Task: estimate the r2SCAN result for As replacing Si at the C-core Frank partial of vacancy type in SiC (carborundum) (P6_3mc, #186) (4H polytype, Burgers vector 1/4[0001], line along ⟨11-20⟩, fault plane (0001), lowest core structure found, one defect per 12.3 Å of line) (remark: not checked against measurements).
Answer: core-site defect level (+1/0) above bulk E_v 1.38 eV

Task: estimate the PBEsol on HSE06 geometries result for the W-H pair (W_{Hf}–H_{i}) in monoclinic hafnium dioxide (charge +1, spin 1, about C1 symmetry).
Answer: net unpaired spin on all hydrogen atoms combined 0.02 electrons, net unpaired spin on all hafnium atoms combined 0.09 electrons, net unpaired spin on all oxygen atoms combined 0.48 electrons and net unpaired spin on all tungsten atoms combined 1.41 electrons

Task: estimate the r2SCAN result for ZrN (zirconium mononitride) (Fm-3m, #225) (in tension along [211], other stresses relaxed).
Answer: ρv² of the slowest elastic wave at 15% elongation 15.0 GPa

Task: estimate the HISS result for Au on Si's site next to interstitial Mn in diamond cubic Si (Fd-3m) (net spin 4 μB at charge 0 and 5 μB at charge -1).
Answer: offset ΔQ of the potential energy curve minima for charge states 0 and -1 1.48 amu^½ Å and maximum atomic displacement between charge states 0 and -1 0.08 Å

Task: estimate the binary-encounter-Bethe (BEB) theory on G0W0 levels//ωB97X-D3(BJ) result for gaseous RhI(CO)2 (name: dicarbonyliodorhodium) (remark: not checked against measurements).
Answer: Maxwellian EII rate coefficient at kT_e = 2 eV 8.6e-16 m³/s, Maxwellian EII rate coefficient at kT_e = 3 eV 5.7e-15 m³/s, Maxwellian EII rate coefficient at kT_e = 5 eV 3e-14 m³/s and Maxwellian EII rate coefficient at kT_e = 10 eV 1.3e-13 m³/s

Task: estimate the RPBE//rev-vdW-DF2 result for CH2 adsorbed on a (111) iridium surface already carrying 3.1 acetylacetonate groups per square nanometer (1.61 nm² cell, acac: acetylacetonate) (remark: the same calculation in rev-vdW-DF2 missed its lab check on clean surfaces; the layer rearranges into a lower form than its reference; the layer has a lower arrangement that the search missed; the search may have missed a lower arrangement of the layer).
Answer: formation energy relative to CH4(g) and H2(g) 1.74 eV

Task: estimate the HSE06 result for the La-La pair (La_{Hf}–La_{Hf}) in HfSiO4 (hafnium orthosilicate) (I4_1/amd, #141) (charge 0, spin 1, about C1 symmetry, nucleus: O with 1 Si at 1.65 Å and 2 Hf at 2.17 to 2.29 Å, 2.26 Å from the atom with the most spin) (remark: the defect's images may have set the spin's place).
Answer: p contribution to the site's PAW-sphere spin magnetisation 0.278 electrons

Task: estimate the ωB97M-V//ωB97X-D3(BJ) result for the gas-phase dissociation AsCl2(hmds)⁻ → AsCl2⁻ + hmds (hmds: bis(trimethylsilyl)amido) (remark: not checked against measurements; a ground state's spin is unsure).
Answer: fragmentation energy at 0 K 3.10 eV

Task: estimate the ωB97X-D3(BJ) result for the transition state of the gas-phase abstraction Cu(iPr-amd) + O → Cu(CH3CH(CH3)NC(CH2)NCH(CH3)CH3) + OH (triplet path; iPr-amd: N,N'-diisopropylacetamidinate).
Answer: breaking carbon–hydrogen bond distance 1.34 Å, C-H Mayer bond order (breaking bond) 0.52, d(O–H) of the forming bond 1.21 Å and MBO of the forming O–H bond 0.46

Q: What does r2SCAN with semicore states give for an O atom (bonded to 2 In and 2 Ga at 1.95 to 2.32 Å) in amorphous InGaO_x (In/Ga = 2/1) (defect-free, quenched sample 7) (remark: such values missed their lab check; a learned potential made the glass)?
A: The ¹⁷O NMR quadrupolar coupling parameter C_Q is 3.12 MHz.

Q: What does r2SCAN give for an In vacancy near the interface of Al2O3 on cation-terminated In0.5Ga0.5As(001) (3.3 Å into the In0.5Ga0.5As from interface 2, the lower cation-terminated (001) face of In0.5Ga0.5As against Al2O3, at a site bonded to 4 As) (remark: one site in one model; one charge is only metastable; the defect moves or rebonds away from this site; not converged with the cell's size; the same calculation in HSE06 missed its lab check)?
A: The defect transition level (+3/+2) above E_V of In0.5Ga0.5As is 0.56 eV.

Task: estimate the r2SCAN ΔSCF result for a Ta atom (bonded to 5 N at 2.18 to 2.34 Å; 1.9 Å from the defect's centre; 4.4 Å into the electrode from the electrode's other outer plane) at an N vacancy (4.4 Å into the electrode from the electrode's outer plane) in a stack of sandwich of non-crystalline SiO2 between TaN(001) slabs (oxygen content raised by 4.0 atoms per nm²) (remark: atoms' shifts narrowly missed their lab check; one small model of the interface).
Answer: offset of the solid's Fermi-referenced Ta 4f binding energy from the vacuum-referenced Ta 4f ionization energy of gaseous TaF5 -12.21 eV and Ta 4f BE shift vs. the mean BE inside the defect-free electrode -0.39 eV

Q: What does ωB97X-D3(BJ) give for gaseous Mo(OH)Cl4F?
A: The electric dipole moment is 2.82 D.

Q: What does ωB97X-D3(BJ) give for the transition state of the gas-phase silylation HfCl4 + Si2Cl6 → Hf(SiCl3)Cl3 + SiCl4 (singlet path)?
A: The d(Si–Cl) of the forming bond is 2.10 Å and the MBO of the forming Si–Cl bond is 1.00.

Task: estimate the r2SCAN result for InAlP2 (P-4m2) with Si on 3.12% of the P sites (6.8×10²⁰ cm⁻³) (ordered alloy, periodic array of neutral dopants, at the undoped r2SCAN lattice, no spin-orbit coupling) (remark: not checked against measurements; its carriers are neither clearly free nor bound).
Answer: CBM shift upon doping, with host-core alignment 0.020 eV, unfolded spectral weight of the conduction band minimum 99 %, Si-projected weight of the conduction-band edge 0.7 % and spin splitting at the bottom of the conduction band (E_minority − E_majority) 0.013 eV

Q: What does rev-vdW-DF2 give for AlI3(ads) → AlI2(ads) + I(ads) on Al-terminated Al3Ti(110), CH3-precovered at 8.6 nm⁻² (1.4 nm² cell) (remark: this method missed its lab check on clean surfaces' barriers; the layer has a lower arrangement that the search missed; the layer is metastable; only an estimate, as no saddle converged; it binds differently on the clean surface)?
A: The ΔΔE_TS (covered − clean, each vs. gas phase) is 4.47 eV.

Task: estimate the HSE06 on r2SCAN geometries result for a Ga atom (bonded to 5 O; to 4 O without the defect; 2.49 Å from the defect) at interstitial H (charge -1; as a hydroxyl; nearest metals Ga at 2.5 Å, Zn at 2.6 Å, Ga at 2.7 Å, Zn at 2.7 Å and Zn at 2.9 Å) in amorphous GaZnO_x (Ga/Zn = 2/1) (remark: such values missed their lab check; a learned potential made the glass; metals trap two of the electrons; includes a lasting rearrangement of the glass).
Answer: C_Q(⁷¹Ga) -17.5 MHz

Q: What does r2SCAN+rVV10 give for a gain peak (mostly the O-H stretch of weakly hydrogen-bonded OH bonded to Si; the lower in wavenumber of 2 such) in the infrared difference spectrum (after less before, reacting groups only, field normal to the surface, 20 cm-1 line width) of the step Mg-O-H* + HfCl4 → Mg-O-HfCl3* + HCl (earlier: MgCp2 binds at O-H and loses Cp as CpH, then H2O replaces the grafted group's Cp with OH, releasing CpH) on α-cristobalite SiO2(101) with a single-silanol density of 4.9 nm⁻² (1.6 nm² cell) (remark: such values missed their lab check in r2SCAN+rVV10; other bonds also changed, which the equation doesn't show; the product may have lower forms)?
A: The harm. freq. is 3683 cm^-1.

Q: What does HISS give for O interstitial near the amorphous HfO2/amorphous InGaZnO4 interface (0.7 Å into the amorphous InGaZnO4 from interface 1, bonded to 1 In + 1 O at charge +1, bonded to 1 Ga + 1 In + 1 Zn at charge -2) (remark: one site in one model; includes a wider rearrangement of the stack; the defect moves or rebonds away from this site; not converged with the cell's size; its depth differs with its charge; the same calculation in HSE06 missed its lab check)?
A: The U_eff (q = -1) is -1.03 eV.

Task: estimate the r2SCAN on HSE06 geometries result for the Ca-Cl pair (Ca_{Zr}–Cl_{O}) in baddeleyite (zirconium oxide) (charge 0, spin 1/2, on the O site with 3 Zr at a mean 2.09 Å, about C1 symmetry, nucleus: Zr with 7 O at 2.07 to 2.29 Å and 1 Cl at 2.87 Å, 2.13 Å from the atom with the most spin) (remark: this charge is never the stable one; the isotropic part lacks core polarization; in a test radical the isotropic part was over 25% off the all-electron value).
Answer: ⁹¹Zr dipolar hyperfine term T (A∥ = a_iso + 2T) -0.34 MHz

Q: What does r2SCAN+rVV10 give for a (111)-oriented SrTiO3/BaZrO3 perovskite superlattice (1 and 1 cation planes in turn, stress-free, space group I-4, pseudocubic axes a ≤ b ≤ c) (remark: not checked against measurements; its symmetry isn't settled; omits the quantum motion that keeps real SrTiO3 non-polar)?
A: The ionic contribution to the polarization based on formal charges is 0.0 μC/cm2.

Q: What does CCSD(T)//ωB97X-D3(BJ) give for gas-phase DEA of BCl2(acac) giving the BCl2⁻ anion and a neutral acac radical (acac: acetylacetonato) (remark: not checked against measurements)?
A: The E_th (thermochemical, 0 K) is 4.31 eV.

Q: What does HSE06 give for the Mg-Y pair (Mg_{Al}–Y_{Al}) in alpha-aluminium oxide (in its lowest form at each charge) (remark: the supercell may bias an open shell's anisotropy; its two charges lie on unlike sites or axes; not checked against measurements)?
A: The defect level E(0/-1) − E_v, hydrostatic strain with ΔV/V₀ = -1.5% is 1.133 eV, the defect level E(0/-1) − E_v, hydrostatic strain with ΔV/V₀ = +1.5% is 1.073 eV, the (0/-1) charge transition level above the VBM at -2% biaxial strain in the (001) plane is 1.105 eV, the (0/-1) charge transition level above the VBM at +2% biaxial strain in the (001) plane is 0.919 eV, the Fermi level above E_V at which the stable charge state changes between 0 and -1, for the lowest-energy defect orientation at -1% strain under uniaxial stress along [100] is 1.115 eV and the Fermi level above E_V at which the stable charge state changes between 0 and -1, for the lowest-energy defect orientation at +1% strain under uniaxial stress along [100] is 1.085 eV.

Task: estimate the HSE06 on r2SCAN geometries result for an In atom (neighbours O at 2.07, 2.12, 2.17, 2.20 and 2.22 Å; nearest metal Zn at 2.89 Å; 3.71 Å from the defect) at an O vacancy holding one H (charge 0; as H on metal; the missing O was bonded to 3 In; nearest metals In at 1.8 Å, In at 2.0 Å, In at 2.2 Å, Zn at 3.1 Å and Zn at 3.3 Å) in a-InGaZnO4 (low density, 4.75 g/cc) (remark: not checked against measurements; a learned potential made the glass; it may ionize in a larger cell; this method's Ga and In couplings were 30 to 70% too small in two measured radicals; the isotropic part lacks core polarization; this form is never the stable one in HSE06).
Answer: ¹¹⁵In isotropic hyperfine coupling constant 33.4 MHz, smallest-magnitude eigenvalue of the In-115 hyperfine matrix 32.8 MHz, ¹¹⁵In hyperfine interaction along the principal axis of second-strongest coupling 33.0 MHz and ¹¹⁵In hyperfine interaction along the principal axis of strongest coupling 34.3 MHz